amorphous Al$_{2}$O$_{3}$ with 7.2 OH groups/nm², surface O atom (bonded to H, and to C of the adsorbate; 1.6 Å above the adsorbate-free surface's top heavy atom) beside reacted CO2 (turned into CHO3 (with OH from the slab, on Al)), coverage = 0.90/nm2; PBEsol ΔSCF on r²SCAN+rVV10 geometries (remark: one small patch, and a learned potential made the glass; the surface is metastable, as it has a lower form; other products may be lower); O 1s core-electron binding energy (CEBE) from the adsorbate-free substrate's vacuum level on a scale anchored to one measured line 539.42 eV; oxygen 1s core-electron binding energy shift (ΔCEBE) from the same level in the substrate 3.38 eV
low-cristobalite SiO$_{2}$ (101) facet terminated by single silanols at 4.9/nm², surface O atom (bonded to H and Si, and to Hf of the adsorbate; 0.2 Å below the adsorbate-free surface's top heavy atom) beside the adsorbed product of the step Ga-O-H* + HfCl4 → Ga-O-HfCl3* + HCl (earlier: GaMe3 binds at O-H and loses Me as CH4, then H2O replaces the grafted group's Me with OH, releasing CH4 (twice)), coverage = 0.61/nm2; r²SCAN ΔSCF on r²SCAN+rVV10 geometries (remark: its lab check passed, but had no case like this; the product may have lower forms); O 1s core-electron binding energy (CEBE) from the adsorbate-free substrate's vacuum level on a scale anchored to one measured line 539.02 eV; oxygen 1s core-electron binding energy shift (ΔCEBE) from the same level in the substrate 1.05 eV; O 1s initial-state shift vs. the substrate line 1.04 eV; final-state (screening) contribution to the O 1s binding energy shift from the substrate line 0.01 eV
hydroxylated monoclinic HfO2(-111), with 2.3 terminal OH and 2.3 bridging OH per nm², surface O atom (bonded to 3 Hf, and to Hf of the adsorbate; 1.3 Å below the adsorbate-free surface's top heavy atom) beside reacted HfCl4 (split into Cl3Hf (on Hf and O) and Cl (on Hf)), coverage 0.76 per nm²; r²SCAN ΔSCF on r²SCAN+rVV10 geometries (remark: its lab check passed, but had no case like this; other products may be lower); O 1s core-electron binding energy (CEBE) from the adsorbate-free substrate's vacuum level on a scale anchored to one measured line 535.70 eV; oxygen 1s core-electron binding energy shift (ΔCEBE) from the same level in the substrate 0.50 eV; O 1s initial-state shift vs. the substrate line 0.49 eV; final-state (screening) contribution to the O 1s binding energy shift from the substrate line 0.01 eV